{"compound": "bcc niobium", "method": "LDA+SOC", "density of states within about 0.4 eV of the Fermi level [states/eV per atom]": 1.470}
{"compound": "NbIr4Al5", "space_group": "P4/mmm, #123", "system": "tin dopant on an aluminum site (site 3 of 3), 1 out of 20", "method": "HSE06", "density of states within about 0.4 eV of the Fermi level [states/eV per atom]": 0.247}
{"compound": "AgCu2Al4", "space_group": "R-3m, #166", "system": "mercury dopant on an aluminum site (next to 12 Al), 1 out of 16", "method": "LDA", "density of states within about 0.4 eV of the Fermi level [states/eV per atom]": 0.277}
{"compound": "LaIrO5", "space_group": "C2/c, #15", "method": "HSE06", "density of states within about 0.4 eV of the Fermi level [states/eV per atom]": 0.017, "largest spin moment on one atom [μB]": 0.763}
{"compound": "MgZnAl", "space_group": "P31m, #157", "system": "neutral aluminum-on-zinc antisite defect (next to 3 Al and 6 Mg), simulation box of 27 atoms", "method": "PBEsol", "density of states within about 0.4 eV of the Fermi level [states/eV per atom]": 0.329}
{"compound": "ordered Ge0.75Si0.25", "space_group": "R-3, #148", "system": "manganese dopant on a silicon site, 1 out of 16", "method": "r²SCAN+rVV10", "density of states within about 0.4 eV of the Fermi level [states/eV per atom]": 0.123, "spin polarisation near the Fermi level [%]": 8.36, "net spin moment of the cell [μB]": 3.749, "largest spin moment on one atom [μB]": 3.662}
{"compound": "ScCuIn", "space_group": "P6_3/mmc, #194", "system": "neutral copper vacancy, simulation box of 36 atoms", "method": "HSE06", "density of states within about 0.4 eV of the Fermi level [states/eV per atom]": 0.508}
{"compound": "Y2ZnAl", "space_group": "Amm2", "system": "Cd substituting for Zn, 1 in 6", "method": "optPBE-vdW", "density of states within about 0.4 eV of the Fermi level [states/eV per atom]": 1.027}
{"compound": "PdPt2NiGe2", "space_group": "P3m1", "method": "r2SCAN", "density of states within about 0.4 eV of the Fermi level [states/eV per atom]": 0.343}
{"compound": "In2Al4N3P3", "space_group": "Cm, #8", "system": "selenium dopant on a phosphorus site (next to 2 Al and 2 In), with 8.33% selenium", "method": "HISS", "density of states within about 0.4 eV of the Fermi level [states/eV per atom]": 0.059}
{"compound": "Ta2Ni5", "space_group": "C2/c, #15", "system": "neutral nickel vacancy (11-fold site), simulation box of 28 atoms", "method": "HISS", "density of states within about 0.4 eV of the Fermi level [states/eV per atom]": 0.537}
{"compound": "BaMoSbO6", "space_group": "P312", "method": "PBEsol", "density of states within about 0.4 eV of the Fermi level [states/eV per atom]": 0.249}